DFT results

rhombohedral Pb3HgSe2Te2 (R-3m)
functional: rev-vdW-DF2
remark: doubtful: the gap is so narrow that the bands may be inverted
hole effective mass (harmonic mean over directions): 0.917 m_e

orthorhombic ordered Rb0.5Li2.5H2At (C222)
functional: optB88-vdW
hole effective mass (harmonic mean over directions): 1.359 m_e

Pb4ZnS3Se2 (I4mm)
functional: GGA-PBEsol
remark: doubtful: the gap is so narrow that the bands may be inverted
hole effective mass (harmonic mean over directions): 0.739 m_e

monoclinic ordered Ba0.5Sr0.5In2O4 (Pm)
functional: GGA-PBEsol
hole effective mass (harmonic mean over directions): 1.454 m_e
G_VRH: 42.74 GPa
aggregate Young's modulus Y (VRH): 113.3 GPa
Γ-point frequency of the computational cell's topmost phonon branch: 550.6 cm^-1
energy relative to the composition-weighted average of BaIn2O4 and SrIn2O4 in their P21/m forms: 5.524 meV atom⁻¹
Poisson's ratio (Voigt–Reuss–Hill average): 0.326

trigonal LaSc2LuO6 (P3m1)
functional: r2SCAN+D3(BJ)
hole effective mass (harmonic mean over directions): 1.470 m_e

tetragonal Ca3SbBrCl2 (P4/mmm)
functional: WC
hole effective mass (harmonic mean over directions): 0.332 m_e

SrPdH2 (R-3m)
functional: AM05
hole effective mass (harmonic mean over directions): 0.317 m_e

K4SeTe (R-3m)
functional: LDA
remark: doubtful
hole effective mass (harmonic mean over directions): 2.259 m_e